formula; system; method; remark; result
Si–Ge bond-breaking reaction of the SiGe model cluster SiH2(GeH3)-GeH3 with HF and HCl in water; reactants plus 3 explicit H2O, preformed etchant complex conc. 1 M, direct non-adduct route; LC-ωPBE-D3(BJ)/SMD//B3LYP-D4; "this method missed its lab check; ωB97M-V's barriers for Ge and SiGe are far above those from measured etch rates"; "Gibbs free energy barrier at 25 °C (largest rise from the reactants or any preceding minimum) 130.1 kJ mol⁻¹; log10 of the pseudo-first-order Eyring rate constant per bond in s⁻¹ at 25 °C and 1 mol/L preassociated etchant -10.0"
aqueous-phase Si–O bond scission in the SiO2 cluster model Si(OH)F2-OSiH3 by HO2⁻ without O–O cleavage in the anion; explicit solvation by 3 further H2O, 1 mol dm⁻³ etchant, by an associative mechanism; r2SCAN-D4/SMD//B3LYP-D4; this method missed its lab check; "Gibbs free energy of activation ΔG‡ at 25 °C for the greatest climb from the reactants or any previously reached minimum (whether or not on the path) 72.1 kJ mol⁻¹; lg(k/s⁻¹) per bond from Eyring theory at 25 °C and c(etchant) = 1 mol/L 0.2"
Si-C cleavage by F⁻(aq) in Si(CH2SiH3)2(OH)-CH2SiH3 (cluster model for SiC or SiCO); 3 additional explicit water molecules, 1 M etchant, direct pathway without an adduct, not the lowest path found; PBE0-D3(BJ)/SMD//B3LYP-D4; this method missed its lab check; Gibbs free energy barrier at 25 °C (largest rise from the reactants or any preceding minimum) 151.8 kJ mol⁻¹
aqueous cleavage of the Si-O bond of Si(OSiH3)(OH)2-OSiH3 (a cluster model of SiO2) by water (helped by NH4⁺); with 3 extra explicit water molecules and 1 M etchant, via an associative route other than the lowest route identified; ωB97M-V/C-PCM//B3LYP-D4; this method missed its lab check; Gibbs free energy barrier at 25 °C (largest rise from the reactants or any preceding minimum) 107.6 kJ mol⁻¹
the aqueous oxidation of the Ge-Si bond of Ge(SiH3)F2-SiH3 (a cluster model of SiGe) by H2O2; 3 further explicit waters, etchant at 1 mol/L, multistep oxidation; LC-ωPBE-D3(BJ)/SMD//B3LYP-D4; "this method missed its lab check; ωB97M-V's barriers for Ge and SiGe are far above those from measured etch rates"; "Gibbs free energy barrier at 25 °C (largest rise from the reactants or any preceding minimum) 110.5 kJ mol⁻¹; lg(k/s⁻¹) per bond from Eyring theory at 25 °C and c(etchant) = 1 mol/L -6.6"
the aqueous oxidation of the Si-C bond of Si(OSiH3)3-CH3 (a cluster model of a low-k organosilicate) by H2SO5; 3 further explicit waters, etchant at 1 mol/L, its parts already together, an alternative to the lowest path found, one-step oxidation; PBE0-D3(BJ)/SMD//B3LYP-D4; this method missed its lab check; Gibbs free energy barrier at 25 °C (largest rise from the reactants or any preceding minimum) 166.6 kJ mol⁻¹
the aqueous cleavage of the Ga-P bond of Ga(OH)2(H2O)-PH2 (a cluster model of GaP) by OH⁻; 4 further explicit waters, etchant at 1 mol/L, hydrolysis; ωB97M-V/SMD//B3LYP-D4; "this method missed its lab check; the vibrations don't confirm a saddle; the metal has fewer neighbors than in many solids, so may react far more easily than its film; the metal may hold too few waters; ωB97M-V's barriers on metals are below measured ones"; "Gibbs free energy barrier at 25 °C (largest rise from the reactants or any preceding minimum) 91.2 kJ mol⁻¹; lg(k/s⁻¹) per bond from Eyring theory at 25 °C and c(etchant) = 1 mol/L -3.2"
aqueous cleavage of the Si-H bond of Si(SiH3)3-H (a cluster model of silicon) by acid hydrolysis with H3O⁺; with 3 extra water molecules treated explicitly, 1 mol L⁻¹ etchant, direct pathway involving no adduct; ωB97M-V/SMD//B3LYP-D4; "this method missed its lab check; probably too high, as the hydronium must stay beside the bond"; "Gibbs free energy barrier at 25 °C (largest rise from the reactants or any preceding minimum) 137.2 kJ mol⁻¹; lg(k/s⁻¹) per bond from Eyring theory at 25 °C and c(etchant) = 1 mol/L -11.2; log10 of the bimolecular Eyring rate constant per bond (L mol⁻¹ s⁻¹, 25 °C, dilute limit) -11.2"
the aqueous cleavage of the Si-O bond of Si(OSiH3)3-OH (a cluster model of SiO2) by HF; 3 further explicit waters, etchant at 1 mol/L, associative path; ωB97M-V/SMD//B3LYP-D4; this method missed its lab check; "Gibbs free energy barrier at 25 °C (largest rise from the reactants or any preceding minimum) 59.2 kJ mol⁻¹; lg(k/s⁻¹) per bond from Eyring theory at 25 °C and c(etchant) = 1 mol/L 2.4; log10 of the bimolecular Eyring rate constant per bond (L mol⁻¹ s⁻¹, 25 °C, dilute limit) 2.4"
Si–Si bond oxidation by H2O2 in water (SiH2(OH)-Si(GeH3)3 cluster model of SiGe); 3 addl. explicit H2O, 1 M etchant, alt. path (not lowest found), stepwise oxidation; PBE0-D3(BJ)/SMD//B3LYP-D4; this method missed its lab check; Gibbs free energy barrier at 25 °C (largest rise from the reactants or any preceding minimum) 84.9 kJ mol⁻¹
reaction in which HF cleaves the Hf–N bond of Hf(OH)3-NH2, a model fragment of an oxidised hafnium nitride surface, in an aqueous medium; extra explicit waters: 3, etchant: 1 M, path: new group binds to the metal first; LC-ωPBE-D3(BJ)/SMD//B3LYP-D4; "this method missed its lab check; the metal has fewer neighbors than in many solids, so may react far more easily than its film; the metal may hold too few waters; ωB97M-V's barriers on metals are below measured ones"; "Gibbs free energy barrier at 25 °C (largest rise from the reactants or any preceding minimum) 60.8 kJ mol⁻¹; lg(k/s⁻¹) per bond from Eyring theory at 25 °C and c(etchant) = 1 mol/L 2.1"
H3O⁺-assisted cleavage of the Si–N bond of Si(OH)3-N(SiH3)2 (a Si3N4 model cluster) by H3PO4 in water; 3 more waters included explicitly, 1 mol dm⁻³ etchant with its components already associated, proceeds associatively; LC-ωPBE-D3(BJ)/SMD//B3LYP-D4; "this method missed its lab check; ωB97M-V's Si-N barriers are far below those from measured etch rates"; "Gibbs free energy barrier at 25 °C (largest rise from the reactants or any preceding minimum) 52.4 kJ mol⁻¹; log10 of the pseudo-first-order Eyring rate constant per bond in s⁻¹ at 25 °C and 1 mol/L preassociated etchant 3.6"
H2O2-induced Ge–Ge bond oxidation in a GeH2(GeH3)-GeH3 cluster modeling elemental Ge under aqueous conditions; extra explicit H2O: 3, etchant: 1 mol/L, mechanism: one-step oxidation; PBE0-D3(BJ)/SMD//B3LYP-D4; "this method missed its lab check; B3LYP-D4 and ωB97M-V disagree, so the saddle may be misplaced; ωB97M-V's barriers for Ge and SiGe are far above those from measured etch rates"; "Gibbs free energy barrier at 25 °C (largest rise from the reactants or any preceding minimum) 151.7 kJ mol⁻¹; lg(k/s⁻¹) per bond from Eyring theory at 25 °C and c(etchant) = 1 mol/L -13.8"
aqueous-phase hydrolysis of the Si-O linkage by water in the Si(OSiH3)(OH)2-OSiH3 cluster representing SiO2; microsolvated by 3 additional waters, in pure water, associative channel; ωB97M-V/C-PCM//B3LYP-D4; this method missed its lab check; "Gibbs free energy barrier at 25 °C (largest rise from the reactants or any preceding minimum) 96.2 kJ mol⁻¹; log10 of the per-bond transition state theory rate in s⁻¹ at 25 °C in pure H2O -4.1"
the aqueous cleavage of the Si-O bond of Si(OH)2-O in the ring Si(OH)2O(Si(OH)2O)2 (a cluster model of strained SiO2) by OH⁻; 3 further explicit waters, etchant at 1 mol/L, an alternative to the lowest path found, associative path; LC-ωPBE-D3(BJ)/SMD//B3LYP-D4; this method missed its lab check; Gibbs free energy barrier at 25 °C (largest rise from the reactants or any preceding minimum) 57.3 kJ mol⁻¹
Si nitride Si-N bond cleavage by HF2⁻ (Si(NH2)2(OH)-NH2 cluster, aqueous phase); explicit solvation by 3 further H2O, 1 mol dm⁻³ etchant, by an associative mechanism; PBE0-D3(BJ)/SMD//B3LYP-D4; "this method missed its lab check; ωB97M-V's Si-N barriers are far below those from measured etch rates"; "Gibbs free energy barrier at 25 °C (largest rise from the reactants or any preceding minimum) 38.3 kJ mol⁻¹; lg(k/s⁻¹) per bond from Eyring theory at 25 °C and c(etchant) = 1 mol/L 6.1"
the aqueous cleavage of the Si-O bond of Si(NH2)2(OH)-OSiH3 (a cluster model of silicon oxynitride) by water (helped by H3PO4); 3 further explicit waters, etchant at 1 mol/L, associative path; ωB97M-V/C-PCM//B3LYP-D4; "this method missed its lab check; probably overstates the barrier, as another protonated group would leave first"; "Gibbs free energy barrier at 25 °C (largest rise from the reactants or any preceding minimum) 55.4 kJ mol⁻¹; lg(k/s⁻¹) per bond from Eyring theory at 25 °C and c(etchant) = 1 mol/L 3.1"
wet chemical oxidation of the Si-Si bond in silicon (cluster model SiH2(SiH3)-SiH3) by aqueous ClO⁻; stepwise oxidative pathway, 1 M etchant, 3 added explicit waters; PBE0-D3(BJ)/SMD//B3LYP-D4; this method missed its lab check; "Gibbs free energy barrier at 25 °C (largest rise from the reactants or any preceding minimum) 55.3 kJ mol⁻¹; lg(k/s⁻¹) per bond from Eyring theory at 25 °C and c(etchant) = 1 mol/L 3.1"
the aqueous oxidation of the Si-H bond of Si(OSiH3)3-H (a cluster model of silicon's native oxide) by H2O2; 3 further explicit waters, etchant at 1 mol/L, multistep oxidation; DLPNO-CCSD(T)/CBS//B3LYP-D4 plus ωB97M-V/SMD solvation; this method missed its lab check; "Gibbs free energy barrier at 25 °C (largest rise from the reactants or any preceding minimum) 126.7 kJ mol⁻¹; lg(k/s⁻¹) per bond from Eyring theory at 25 °C and c(etchant) = 1 mol/L -9.4"
aqueous cleavage of the Si-F bond of Si(OSiH3)3-F (a cluster model of fluorinated SiO2) by water (helped by NH4⁺); explicit solvation by 3 further H2O, 1 mol dm⁻³ etchant, by an associative mechanism; ωB97M-V/C-PCM//B3LYP-D4; this method missed its lab check; "Gibbs free energy barrier at 25 °C (largest rise from the reactants or any preceding minimum) 98.6 kJ mol⁻¹; lg(k/s⁻¹) per bond from Eyring theory at 25 °C and c(etchant) = 1 mol/L -4.5"
aqueous cleavage of the Si-O bond of Si(OH)2(O⁻)-OSiH3 (a cluster model of SiO2 in an alkali) by HF with H3O⁺; 3 more waters included explicitly, 1 mol dm⁻³ etchant with its components already associated, proceeds associatively; LC-ωPBE-D3(BJ)/SMD//B3LYP-D4; this method missed its lab check; "Gibbs free energy barrier at 25 °C (largest rise from the reactants or any preceding minimum) 35.1 kJ mol⁻¹; log10 of the pseudo-first-order Eyring rate constant per bond in s⁻¹ at 25 °C and 1 mol/L preassociated etchant 6.6"
aqueous-phase acidic hydrolysis of the silicon–nitrogen bond by H3O⁺ in silicon nitride modeled as the Si(OH)3-NH2 cluster; explicit solvation by 3 further H2O, 1 mol dm⁻³ etchant, by an associative mechanism; r2SCAN-D4/SMD//B3LYP-D4; "this method missed its lab check; ωB97M-V's Si-N barriers are far below those from measured etch rates"; "Gibbs free energy barrier at 25 °C (largest rise from the reactants or any preceding minimum) 23.7 kJ mol⁻¹; lg(k/s⁻¹) per bond from Eyring theory at 25 °C and c(etchant) = 1 mol/L 8.6"
the aqueous cleavage of the Si-Si bond of SiH2(OH)-Si(SiH3)3 (a cluster model of silicon) by OH⁻; 3 further explicit waters, etchant at 1 mol/L, associative path; ωB97M-V/C-PCM//B3LYP-D4; this method missed its lab check; "Gibbs free energy barrier at 25 °C (largest rise from the reactants or any preceding minimum) 54.4 kJ mol⁻¹; lg(k/s⁻¹) per bond from Eyring theory at 25 °C and c(etchant) = 1 mol/L 3.3"
aqueous cleavage of the Sn-O bond of Sn(OH)3-OIn(OH)2(H2O) (a cluster model of an oxide of In, Ga, Zn or Sn, such as IGZO or ITO) by HF; extra explicit waters: 3, etchant: 1 M, path: new group binds to the metal first; r2SCAN-D4/SMD//B3LYP-D4; "this method missed its lab check; the metal has fewer neighbors than in many solids, so may react far more easily than its film; the metal may hold too few waters; ωB97M-V's barriers on metals are below measured ones; forms with a further bridge, which can be much lower, were left out"; "Gibbs free energy barrier at 25 °C (largest rise from the reactants or any preceding minimum) 52.8 kJ mol⁻¹; lg(k/s⁻¹) per bond from Eyring theory at 25 °C and c(etchant) = 1 mol/L 3.5"
reaction [GeF4–F]⁻(aq) + H2O (Ge–F bond scission); microsolvated by 3 additional waters, in pure water, associative channel; ωB97M-V/SMD//B3LYP-D4; this method missed its lab check; "Gibbs free energy barrier at 25 °C (largest rise from the reactants or any preceding minimum) 61.6 kJ mol⁻¹; log10 of the per-bond transition state theory rate in s⁻¹ at 25 °C in pure H2O 2.0"
HF-assisted hydrolysis of the Si–Si bond in the silicon cluster model Si(SiH3)(OH)2-SiH3 in aqueous solution; with 3 extra explicit water molecules and 1 M etchant, via an associative route other than the lowest route identified; ωB97M-V/SMD//B3LYP-D4; this method missed its lab check; Gibbs free energy barrier at 25 °C (largest rise from the reactants or any preceding minimum) 99.6 kJ mol⁻¹
the aqueous cleavage of the Si-N bond of Si(NHSiH3)2F-NHSiH3 (a cluster model of silicon nitride) by H2SO4; 3 further explicit waters, etchant at 1 mol/L, its parts already together, an alternative to the lowest path found, associative path; LC-ωPBE-D3(BJ)/SMD//B3LYP-D4; "this method missed its lab check; ωB97M-V's Si-N barriers are far below those from measured etch rates"; Gibbs free energy barrier at 25 °C (largest rise from the reactants or any preceding minimum) 47.7 kJ mol⁻¹
the aqueous cleavage of the Si-Si bond of Si(SiH3)F2-SiH3 (a cluster model of silicon) by HF; no further explicit waters, etchant at 1 mol/L, direct path with no adduct; PBE0-D3(BJ)/SMD//B3LYP-D4; this method missed its lab check; "Gibbs free energy barrier at 25 °C (largest rise from the reactants or any preceding minimum) 162.2 kJ mol⁻¹; lg(k/s⁻¹) per bond from Eyring theory at 25 °C and c(etchant) = 1 mol/L -15.6"
the aqueous cleavage of the Si-Si bond of SiH2(OH)-Si(GeH3)3 (a cluster model of SiGe) by HF; 3 further explicit waters, etchant at 1 mol/L, associative path; ωB97M-V/C-PCM//B3LYP-D4; this method missed its lab check; "Gibbs free energy barrier at 25 °C (largest rise from the reactants or any preceding minimum) 72.8 kJ mol⁻¹; lg(k/s⁻¹) per bond from Eyring theory at 25 °C and c(etchant) = 1 mol/L 0.0"
aqueous cleavage of the Si-N bond of Si(NH2)3-NHSiH3 (a cluster model of silicon nitride) by NH2OH (by its O); explicit solvation by 3 further H2O, 1 mol dm⁻³ etchant, by an associative mechanism; LC-ωPBE-D3(BJ)/SMD//B3LYP-D4; "this method missed its lab check; ωB97M-V's Si-N barriers are far below those from measured etch rates"; "Gibbs free energy barrier at 25 °C (largest rise from the reactants or any preceding minimum) 66.6 kJ mol⁻¹; lg(k/s⁻¹) per bond from Eyring theory at 25 °C and c(etchant) = 1 mol/L 1.1"
Si–O bond-breaking reaction of the SiO2 model cluster Si(OH)F2-OSiH3 with HF and HCl in water; 3 more waters included explicitly, 1 mol dm⁻³ etchant with its components already associated, proceeds associatively; LC-ωPBE-D3(BJ)/SMD//B3LYP-D4; this method missed its lab check; "Gibbs free energy barrier at 25 °C (largest rise from the reactants or any preceding minimum) 52.7 kJ mol⁻¹; log10 of the pseudo-first-order Eyring rate constant per bond in s⁻¹ at 25 °C and 1 mol/L preassociated etchant 3.6"
wet-etch step in which NH3 in water breaks the Sn-O bond of the SnO2 cluster model Sn(OH)3-OSn(OH)3; extra explicit waters: 3, etchant: 1 M, path: new group binds to the metal first; LC-ωPBE-D3(BJ)/SMD//B3LYP-D4; "this method missed its lab check; the metal has fewer neighbors than in many solids, so may react far more easily than its film; the metal may hold too few waters; ωB97M-V's barriers on metals are below measured ones; forms with a further bridge, which can be much lower, were left out"; "Gibbs free energy barrier at 25 °C (largest rise from the reactants or any preceding minimum) 56.7 kJ mol⁻¹; lg(k/s⁻¹) per bond from Eyring theory at 25 °C and c(etchant) = 1 mol/L 2.9"